Simulation summary

Rb8Fe2O7 (P21/c), (100) surface, ending in O over Rb, from the bulk band edges by r2SCAN+U → ionisation energy 2.52 eV
yttrium gallium sulfide (Y$_5$GaS$_9$) (P$\bar{1}$, No. 2), (0 0 1) face, outermost layer 2 S, subsurface Y, from the bulk band edges by HSE → ionisation energy 6.74 eV
C$_{11}$H$_{18}$CdO$_{10}$ (P$\bar{1}$, No. 2), (1 0 0) face, outermost layer O (out of H$_2$O), subsurface H (out of CH$_2$), H (out of HO), CO$_2$ (out of CHO$_2$), H (out of CHO$_2$), O (out of HO), CH (out of CH$_2$), 2 H (out of H$_2$O) and 2 C, from the bulk band edges by HSE → ionisation energy 6.54 eV
MgRuO4 (P2/c), (110) surface, ending in 4 O over Mg2Ru2, from the bulk band edges by HSE → ionisation energy 7.21 eV
indium aluminum phosphide (In$_2$AlP$_3$) (I$\bar{4}$m2, No. 119), (1 0 0) face, outermost layer In$_2$AlP$_3$, subsurface In$_2$AlP$_3$, from the bulk band edges by r²SCAN → ionisation energy 5.52 eV
C20H22CdN8O6 (P-1), (012) surface, ending in H (out of CH) over H (out of CNH), C (out of C2N), H (out of CH), H, N (out of O2NH), H, C (out of CH), C, H (out of CH), H, O2H (out of O2NH), H, C (out of CH), CN (out of C2N), CN (out of CNH), CO, C, NH, C (out of CH) and CdC2H2, from the bulk band edges by HSE → ionisation energy 5.40 eV
barium indium oxide (Ba$_3$In$_4$O$_9$) (R32, No. 155), (01$\bar{1}$2) face, outermost layer O, subsurface Ba, from the bulk band edges by r²SCAN → ionisation energy 4.60 eV
Cu$_6$S$_8$Se$_4$Sn$_3$Zn$_3$ (Cm, No. 8), (2 0 $\bar{1}$) face, outermost layer Cu$_2$SeS (out of Cu$_6$Se$_4$S$_2$), subsurface Zn$_3$Sn$_3$S$_6$, from the bulk band edges by HSE → ionisation energy 5.68 eV